DFT results

wurtzite Si0.5Ge0.5 (P63mc) / GW (G0W0 from PBE) / theoretical E_g (direct): 0.921 eV
AlW7 (P2/m) / r²SCAN / DOS within ~0.2 eV of E_F: 0.447 states/eV per atom